[HSE06] 4H-carborundum, interstitial cobalt, 4H polytype, charge +1, spin 1, about C3v symmetry, nucleus: C with 4 Si at 1.88 to 1.90 Å, 5.01 Å from the atom with the most spin, mean of 6 alike: ¹³C hyperfine tensor eigenvalue with the smallest absolute value = 1.17 MHz, A(¹³C) principal value (second largest in magnitude) = 1.25 MHz, principal ¹³C hyperfine coupling constant of largest magnitude = 1.81 MHz, core-polarization contribution to the ¹³C isotropic hyperfine coupling constant = -0.05 MHz